Simulation summary

| crystal | case | theory | remark | Hf 4f7/2 core-level binding energy (CLBE, from the surface's pre-adsorption vacuum level, aligned to one measured peak) [eV] |
|---|---|---|---|---|
| hydroxylated monoclinic HfO2(001), with 7.6 bridging OH per nm² | surface Hf atom (bonded to 6 O, and to F of the adsorbate; 0.9 Å below the adsorbate-free surface's top heavy atom; one of 2 alike) beside reacted F2 (split into 2 × F (on Hf)), coverage 0.95 per nm² | r2SCAN ΔSCF on r2SCAN+rVV10 geometries | its lab check passed, but had no case like this; its calibration, in a metal, may not carry over; other products may be lower; less sure for a transition metal in a compound | 21.27 |